DFT results

Crystal, Case, Method, Remark, "B vib. freq. (fixed host, lower of 2 modes ⊥ to path) [cm^-1]", "B vibrational frequency (higher of two transverse modes, frozen lattice) [cm^-1]"
B penetration TS at CoSi₂(110) (Co/Si-terminated), "1.2 B/nm², most stable subsurface site at depth ≤ 2.15 Å ↔ most stable site at depth 2.15–4.3 Å", rev-vdW-DF2, the saddle leads to a state with a displaced host atom, 420, 665